First-principles data

According to a hydrogen-like model (on r²SCAN's band mass), Cd(In) in TlInO2 (#166) (remark: a hydrogen-like estimate) has a dopant acceptor level above the VBM of 0.00 eV and a depth of the deepest CTL from the closest band edge of 0.00 eV.
At the r²SCAN, against HSE06's band edges level, N(O) in AgCu3Al4O8 (#166) shows a dopant acceptor level above the VBM of 0.68 eV and a depth of the deepest CTL from the closest band edge of 0.68 eV.
At the r²SCAN, against HSE06's band edges level, Li(Be) in MgBeTe2 (#33) shows a dopant acceptor level above the VBM of 0.46 eV and a depth of the deepest CTL from the closest band edge of 0.46 eV.
At the r²SCAN, against HSE06's band edges level, P(S) in LiCuSiS3 (#20) shows a dopant acceptor level above the VBM of 1.29 eV and a depth of the deepest CTL from the closest band edge of 1.29 eV.
According to r²SCAN+rVV10, against HSE06's band edges, Sb(Te) in CsLiMg2Te3 (#17) has a dopant acceptor level above the VBM of 0.89 eV and a depth of the deepest CTL from the closest band edge of 0.89 eV.
At the r²SCAN+rVV10, against HSE06's band edges level, Te(I) in CsZn3I7 (#156) shows a dopant acceptor level above the VBM of 0.86 eV and a depth of the deepest CTL from the closest band edge of 0.86 eV.
At the r²SCAN, against HSE06's band edges level, Cd on In's site in Ca4In7RhO16 (Pm) shows a dopant acceptor level above the VBM of 0.68 eV and a depth of the deepest CTL from the closest band edge of 0.68 eV.
According to r²SCAN, against HSE06's band edges, Pb(Bi) in Ag2BiCl2F3 (#2) (remark: relaxed again to a c axis 7% shorter than its try's) has a dopant acceptor level above the VBM of 0.99 eV and a depth of the deepest CTL from the closest band edge of 0.99 eV.